Crystal & Space group & Method & Remark & Result \\
\hline
GaAlNAs & R3m, No. 160 & GGA-PBE & - & density of states within about 0.2 eV of the Fermi level 0.332 states/eV per atom \\
BiIn$_{2}$GaO$_{6}$ & R3, No. 146 & GGA-PBE & doubtful & hole mass (harmonic mean over directions) 1.994 m_e \\